DFT results

Crystal  Symmetry  Method  Strain at the best match to cubic LaAlO3(001) that keeps its symmetry [%]  Smallest cell that fits cubic LaAlO3(001) within 2% [Å²]  Strain at the best simple match to cubic LaAlO3(001) that keeps its symmetry [%]  Strain at the best simple match to cubic LaAlO3(001) [%]
Bi2In2O7  Fd-3m  DFT (r2SCAN)  0.50  57  0.50  0.5